Simulation summary

* La4Ag2As4SO in Cm: BEEF-vdW (remark: doubtful: it includes the strain energy of another functional's geometry) excess enthalpy over a mechanical mixture of C2/m La₂AgAs₂O and C2/m La₂AgAs₂S 37.67 meV per atom